We ran r2SCAN with semicore states on an In atom (bonded to 5 O at 2.05 to 2.59 Å) in amorphous InGaZnO4 of low density (5.53 g/cm³) (defect-free, quenched sample 7) (remark: such values missed their lab check, which had only other elements; a learned potential made the glass) and found that its ¹¹⁵In quadrupole coupling C_Q (eQV_zz/h) is -241 MHz.